Computed values

ZrO2 (Pca2₁) doped with Ge at 6.25% of the cation sublattice ((111) film, -1% biaxial strain, one Zr30Ge2O64 SQS) was studied in DFT (LDA) (remark: not checked against measurements), where its mean static dielectric constant at fixed strain equals 25.2, its κ along the surface normal of the film (static, fixed strain) equals 26.9, its mean high-frequency relative permittivity equals 5.45, its long-axis (a) static dielectric constant, strain-clamped equals 20.3, its ε_b at fixed strain (static) equals 26.6 and its static dielectric tensor component ε_33 at fixed strain, with 3 along the polar axis c equals 28.8.